Within rVV10, a (100)-oriented CuOPU surface (P4/nmm) (7.4 Å thick) is found to have a calculated Eg of 0.0 eV.
Within LDA, Cl6CrCs2In (Fm-3m) (remark: not the ground state) is found to have a calculated Eg of 1.3 eV.
ordered Ba0.25Ca0.75Se (P4/mmm) was studied in r²SCAN, where its calculated Eg equals 2.4 eV.
a (100)-oriented Ga5N2P3 surface (Imm2) (5.4 Å thick) was studied in HSEsol, where its calculated Eg equals 1.4 eV.
Within HSE03, a (100)-oriented AsClNbO5Rb surface (P4/nmm) (10.0 Å thick) is found to have a calculated Eg of 4.3 eV.
Co3Cu (P-6m2) was studied in r²SCAN, where its calculated Eg equals 0.0 eV.
Ba4As2O (I4mm) was studied in r²SCAN, where its calculated Eg equals 1.0 eV.
A (001) film of SrPtIn (about 14 Å thick (on the ordered crystal's own axes), with Ni for the outermost Pt) was studied in GGA-PBEsol, where its calculated Eg equals 0.0 eV.
Within HLE17, AsK2Mg2Sb (P4mm) is found to have a calculated Eg of 1.7 eV.
Within optB88-vdW, AuZn5 (P21/m) is found to have a calculated Eg of 0.0 eV.
Within HSEsol, a (001)-oriented Ge2MoSi4Ti2 surface (C222) (6.5 Å thick) is found to have a calculated Eg of 0.0 eV.
Within LDA, magnesium monosulfide (P42/mnm) is found to have a calculated Eg of 3.3 eV.